1. nitrogen-decorated oxygen vacancy close to the a-Al2O3/bixbyite-In2O3(001) interface, 1.9 angstroms inside the Al2O3 (amorphous) from interface 1: TASK (remark: one site in one model; the glass itself may hold the carrier; the same calculation in HSE06 missed its lab check) ε(+3/+2) above E_V of bixbyite In2O3 0.57 eV, ε(0/-1) above E_V of bixbyite In2O3 2.29 eV